According to N12, TiRuTe (#216) has a calculated minimum direct band gap of 1.579 eV. According to DD-r2SCANH, Ba₂YAu₅S₆ (#12) (fixed Ba₂YAg₅S₆ cell) has a calculated minimum direct band gap of 1.897 eV. At the DFT-HSE06 level, AlB₂As₃ (#156) shows a calculated minimum direct band gap of 1.655 eV. According to DFT-HSE06, CaGaAlSe₂S₂ (#4) ((010) biaxial strain, ε_∥ = +1.6%, ε_⊥ = 0) has a calculated minimum direct band gap of 2.362 eV. At the DFT-PBEsol level, Mg₂AgGaTe₄ (#121) (uniaxial strain ε = +3% along [001]) shows a calculated minimum direct band gap of 1.176 eV. According to DFT (LDA), AuGeAs (#160) (fixed AuSiAs cell) has a calculated minimum direct band gap of 1.198 eV. According to DFT-HSE06, Na2LaSbTe4 (P2/m) has a calculated minimum direct band gap of 1.768 eV. According to DSH, TaIrSi (#216) (uniaxially strained by -4.5% along [111], zero transverse strain) has a calculated minimum direct band gap of 1.703 eV. According to RS-DDH, ZrS₂ (zirconium disulfide) (#186) ((0001) biaxial strain, ε_∥ = -4.5%, ε_⊥ = 0) has a calculated minimum direct band gap of 2.017 eV. At the DFT-HSE06 level, ZnMoN2 (P63/mmc) (-0.5% biaxial strain in the (0001) plane) shows a calculated minimum direct band gap of 2.380 eV. According to HISS, CdMg₃S₂Te₂ (#6) (-1.5% (001) biaxial strain) has a calculated minimum direct band gap of 2.156 eV. At the evGW@r2SCAN level, In3GaAl2Sb6 (Pmm2) shows a calculated minimum direct band gap of 1.009 eV.